r2SCAN+U shifted to the HSE06 gap predicts that RaFeOsO₆ (space group P312, trigonal) has a refractive index at 589 nm (across c) of 2.50 and a refractive index at 589 nm (along c) of 2.62.
r2SCAN meta-GGA gives YbPb (space group P4/mmm, tetragonal) a permittivity at 633 nm (ε1) of -8.9 and a permittivity at 633 nm (ε2) of 12.
HSE06 hybrid DFT predicts that dimanganese diphosphate (space group P2₁/c, monoclinic) has a computed least direct gap of 5.14 eV.
r2SCAN meta-GGA gives HfNi₄Cu (space group F4̄3m, cubic) an electrons per atom (filled shells, Hf 5d) of 3.3, a band centre from the Fermi level (filled shells, Hf 5d) of -2.94 eV, an electrons per atom (filled shells, Ni 3d) of 8.8, a band centre from the Fermi level (filled shells, Ni 3d) of -2.09 eV, an electrons per atom (filled shells, Cu 3d) of 9.7 and a band centre from the Fermi level (filled shells, Cu 3d) of -2.87 eV.